DFT results

RuGe (P6₃/mmc), initialized in the NiAs-type phase by MACE-MPA-0 (machine-learned potential) (remark: doubtful: it relaxed to a cell whose proportions differ from the given one's by over 8%) → mean atomic volume 15 Å³ per atom